First-principles data

1. α-cristobalite SiO2(101) with 4.9 single silanols per nm², band of the symmetric Si-H stretch of SiH2 bonded to Cl and O (one mode per cell) at the reacting site after the step O-SiMe3* + SiH2Cl2 → O-SiH2Cl* + SiMe3Cl (earlier: SiMe3(NMe2) binds at O-H and loses NMe2 as HNMe2), 1.6 nm² cell: DFT (PBEsol) (remark: not checked against measurements; the product may have lower forms) infrared intensity per cell for polarization perpendicular to the surface 12 km/mol
2. a-HfO2 terminated by OH at an areal density of 6.7 nm⁻², band of the bend of OH bonded to two Hf (mixed with the Hf-O stretch of OH bonded to two Hf; symmetric Hf-O stretch of OH bonded to two Hf; the 6th highest in wavenumber of 7 such; one mode per cell) at the reacting site after the step O-HfCl3* + H2O → O-HfCl2(OH)* + HCl (earlier: HfCl4 binds at O-H and loses Cl as HCl), cell covering 1.2 square nanometres: DFT (PBEsol) (remark: not checked against measurements; one small patch, and a learned potential made the glass; the product may have lower forms; rough, from few k-points) absolute IR intensity A per cell (E ∥ surface, both directions summed) 80 km/mol
3. a-InGaZnO4 terminated by OH at an areal density of 6.9 nm⁻², band of the bend of OH bonded to In and Zr (the lower in wavenumber of 2 such; one mode per cell) at the reacting site before the step O-ZrCl3* + H2O → O-ZrCl2(OH)* + HCl (earlier: ZrCl4 binds at O-H and loses Cl as HCl), cell covering 1.2 square nanometres: r²SCAN+rVV10 (remark: not checked against measurements; one small patch, and a learned potential made the glass; other bonds also changed, which the equation doesn't show) infrared intensity per cell for polarization perpendicular to the surface 50 km/mol
4. pristine Si(100) in the p(2×2) asymmetric-dimer structure, band of the symmetric C-H stretch of CH3 bonded to Si (3 modes per cell) at the reacting site after the step SiMe3(NMe2) → SiMe3* + NMe2*, cell covering 1.2 square nanometres: DFT (PBEsol) (remark: not checked against measurements; the product may have lower forms) infrared intensity per cell for polarization perpendicular to the surface 3.0 km/mol
5. (0001) surface of β-Si3N4 bearing 6.0 NH2 and 6.0 NH per square nanometer, band of the C-H stretch of CH2 bonded to C and N (mixed with the symmetric C-H stretch of CH3 bonded to N; the lower in wavenumber of 2 such; 2 modes per cell) at the reacting site before the step N-Hf(NH2)(NEtMe)2* + NH3 → N-Hf(NH2)2(NEtMe)* + HNEtMe (earlier: Hf(NEtMe)4 binds at N-H and loses NEtMe as HNEtMe, then NH3 replaces the grafted group's NEtMe with NH2, releasing HNEtMe), cell covering 1.5 square nanometres: DFT (PBEsol) (remark: not checked against measurements) infrared intensity per cell for polarization perpendicular to the surface 13 km/mol